DFT results

## calcium gadolinium oxide CaGd$_{2}$O$_{4}$ (space group Fd$\bar{3}$m), $\mathrm{v_{Gd}}$[0], 28-atom cell, from the pure elements
SevenNet-0 (machine-learned potential) results
ΔE$_{f}$: 11.6 eV

## TaWC (space group P-3m1), neutral Ta vacancy (site 1 of 2), 48-atom cell, from the pure elements
r²SCAN results
ΔE$_{f}$: 4.6 eV